| Formula | Case | Method | Remark | Harmonic wavenumber [cm-1] |
|---|---|---|---|---|
| α-cristobalite SiO2(101) with 4.9 single silanols per nm² | loss peak (mostly the antisymmetric C-H stretch of CH3 bonded to Si) in the infrared difference spectrum (after less before, reacting groups only, field normal to the surface, 20 cm-1 line width) of the step O-SiMe3* + SiCl4 → O-SiCl3* + SiMe3Cl (earlier: SiMe3(NMe2) binds at O-H and loses NMe2 as HNMe2), 1.6 nm² cell | r²SCAN+rVV10 | such values missed their lab check in r2SCAN+rVV10; the product may have lower forms | 3097 |